## monoclinic LaScZn8Ga4 (space group C2/m, No. 12)
DFT-HSE06 results
energy of formation: -0.3 eV/atom

## LaAlGe2 (space group Cmcm)
DFT-HSE06 results
remark: doubtful: it includes the strain energy of another functional's geometry
energy of formation: -0.6 eV/atom

## monoclinic Ta4Se3S5 (space group Cm, No. 8)
r2SCAN+D3(BJ) results
energy of formation: -1.1 eV/atom

## orthorhombic Mo3ReS6Te2 (space group Pmm2, No. 25)
DFT (LDA) results
remark: doubtful: it includes the strain energy of another functional's geometry
energy of formation: -0.8 eV/atom

## Y2CoSi2 (space group C2/m)
DFT-r2SCAN results
energy of formation: -0.8 eV/atom

## zinc silicate-V
r2SCAN+rVV10 results
energy of formation: -2.2 eV/atom
measured: Zn2SiO4 (willemite, R-3): formation enthalpy = -1636.5 kJ/mol (298 K)

## monoclinic Sr2Ca3Zn2 (space group C2/m, No. 12)
PET-MAD-S 1.6 (machine-learned potential) results
energy of formation: -0.1 eV/atom

## rhombohedral Hf2Ta5NbC8 (space group R3m, No. 160)
PET-MAD-S 1.6 (machine-learned potential) results
energy of formation: -0.8 eV/atom

## Cs2Ge3Te5 (space group C2/m)
DFT (LDA) results
remark: doubtful: it includes the strain energy of another functional's geometry
energy of formation: -0.4 eV/atom

## monoclinic CrSeI (space group P21/m, No. 11)
rVV10 results
energy of formation: -0.6 eV/atom

## hexagonal Sc6MoAs2 (space group P-62m, No. 189)
PET-OMAD-S (machine-learned potential) results
energy of formation: -0.7 eV/atom

## rhombohedral In5NAs3Sb (space group R3m, No. 160)
SG4 results
remark: doubtful: it includes the strain energy of another functional's geometry
energy of formation: 0.1 eV/atom